Task: estimate the r²SCAN result for InPdSr (space group P-62m).
Answer: nearest neighbours (Pd–In) 2.87 Å and nearest neighbours (Sr–Pd) 3.18 Å

Q: What does r²SCAN+U give for La2MnFeO6 (space group C2/m)?
A: The nearest neighbours (Mn–O) is 1.94 Å, the nearest neighbours (Fe–O) is 1.98 Å and the nearest neighbours (La–O) is 2.35 Å.

Q: What does r²SCAN give for Al3MgY4 (space group P4/mmm)?
A: The nearest neighbours (Y–Al) is 3.13 Å and the nearest neighbours (Y–Mg) is 3.17 Å.

Q: What does r²SCAN give for SiTe2Ti6 (space group P-62m)?
A: The nearest neighbours (Ti–Si) is 2.50 Å and the nearest neighbours (Ti–Te) is 2.76 Å.

Q: What does r²SCAN give for As5Pd5Sr4 (space group Cmcm)?
A: The nearest neighbours (Pd–As) is 2.44 Å, the nearest neighbours (Sr–Pd) is 3.26 Å and the nearest neighbours (Sr–As) is 3.28 Å.

Q: What does r²SCAN give for AgCaPdY (space group F-43m)?
A: The nearest neighbours (Ca–Ag) is 3.08 Å, the nearest neighbours (Ca–Pd) is 3.08 Å and the nearest neighbours (Y–Pd) is 3.08 Å.

Task: estimate the r²SCAN result for Ce5N8Nd3 (space group R-3m).
Answer: nearest neighbours (Ce–N) 2.51 Å and nearest neighbours (Nd–N) 2.59 Å

Q: What does r²SCAN+rVV10 give for Br3HSn (space group P21/c)?
A: The nearest neighbours (H–Br) is 1.45 Å and the nearest neighbours (Sn–Br) is 2.75 Å.

Task: estimate the r²SCAN result for Al2Ni4Ti3 (space group P-3m1).
Answer: nearest neighbours (Ni–Al) 2.45 Å and nearest neighbours (Ti–Ni) 2.48 Å

Task: estimate the r²SCAN result for Sc4InSnN2 (space group P-6m2).
Answer: nearest neighbours (Sc–N) 2.23 Å, nearest neighbours (Sc–Sn) 3.08 Å and nearest neighbours (Sc–In) 3.13 Å

Q: What does r²SCAN give for BaGe3Ni (space group Cmcm)?
A: The nearest neighbours (Ni–Ge) is 2.41 Å and the nearest neighbours (Ba–Ge) is 3.34 Å.

Q: What does r²SCAN give for Y3P2S (space group Immm)?
A: The nearest neighbours (Y–P) is 2.79 Å and the nearest neighbours (Y–S) is 2.81 Å.